Calculated properties

Task: estimate the rev-vdW-DF2 result for the band of the antisymmetric Si-O stretch of O bonded to Hf and two Si (the higher in wavenumber of 2 such; one mode per cell) at the reacting site after the step HfCl4 → HfCl3* + Cl* on bare α-quartz SiO2(0001), closed by siloxane bridges (simulation cell of 1.4 nm²) (remark: not checked against measurements; the product may have lower forms).
Answer: infrared intensity I_⊥ (per cell, field perpendicular to the surface plane) 26 km/mol

Q: What does DFT-PBEsol give for the band of the O-H stretch of OH bonded to Hf (one mode per cell) at the reacting site before the step O-H* + MoO2Cl2 → O-MoO2Cl* + HCl on hydroxylated monoclinic HfO2(-111), with 2.3 terminal OH and 2.3 bridging OH per nm² (1.3 nm² cell) (remark: not checked against measurements)?
A: The infrared intensity I_⊥ (per cell, field perpendicular to the surface plane) is 11 km/mol.